First-principles data

PET-MAD-S 1.6 (machine-learned potential) gives ScTaRuIn (P4mm) a bulk modulus B0 of 106 GPa.
GGA-PBEsol predicts that Ti₃Pt₄ (I4/mmm, No. 139) has a heat of formation of -0.82 eV atom⁻¹.
PET-OMat-S (machine-learned potential) gives Y₅CoPd₄ (P4/mmm, No. 123) a lowest Γ-point phonon frequency excluding acoustic modes (imaginary reported as negative) of 35.95 cm^-1.
MVS gives PdCoAu₆ (I4/mmm, No. 139) a magnetic moment of 0.27 μB per atom.
GGA-PBEsol gives EuLaPd2As2 (P-3m1) an average DOS within approximately ±0.2 eV of the Fermi level of 1.747 states/eV per atom, a spin polarisation of the electronic states near the Fermi level of 86.38 % and a highest spin moment of any atom of 6.439 μ_B.
PBEsol+DMFT predicts that FeMn₄Ni₄ (I4/mmm, No. 139) (remark: not the ground state) has a maximum PM-phase persistent d-shell moment of 1.034 μ_B, a maximum instantaneous local moment of a d shell of 2.300 μ_B and a mass enhancement m*/m of 2.021.
rMS-RPBEl gives RuZr2N (Immm) an average DOS within approximately ±0.2 eV of the Fermi level of 0.927 states/eV per atom and an average Fermi velocity of 2.625 10⁵ m/s.
MACE-MPA-0 (machine-learned potential) predicts that CuGaTi₂O₆ (R3, No. 146) ((10-10)-plane biaxial strain: -1.2%) has a strain energy Es of 2.475 meV per atom and a ⟨σ∥⟩ (tension positive) of -3.153 GPa.